Computed values

According to GGA-PBEsol, Al1 As3 Ga1 In1 [Imm2] (remark: doubtful: the gap is so narrow that the bands may be inverted) has a reciprocal of the direction-averaged inverse hole effective mass of 0.051 m₀.
At the r2SCAN+D3(BJ) level, a 2D form of Mo1 S2 Te2 W1 [Cm] (1 ML) shows a reciprocal of the direction-averaged inverse hole effective mass of 0.522 m₀.
According to GGA-PBE, As7 Ga8 P1 [Cm] has a reciprocal of the direction-averaged inverse hole effective mass of 0.055 m₀.
According to LDA, Zn4Si3GeN8 [P1] (remark: doubtful) has a reciprocal of the direction-averaged inverse hole effective mass of 1.536 m₀.
According to GLLB-SC, a 2D form of Pt1 S4 Sn1 [C2/m] (2 layers thick) has a reciprocal of the direction-averaged inverse hole effective mass of 0.506 m₀.
According to PW91, Pb5S4Se [C2/m] (remark: doubtful) has a reciprocal of the direction-averaged inverse hole effective mass of 0.131 m₀.
At the optB86b-vdW level, a 2D form of 1T-HfS$_{2}$ [P$\bar{3}$m1] (2 layers thick) shows a reciprocal of the direction-averaged inverse hole effective mass of 0.259 m₀.
According to LDA, YAlO3 [R-3] has a reciprocal of the direction-averaged inverse hole effective mass of 1.657 m₀.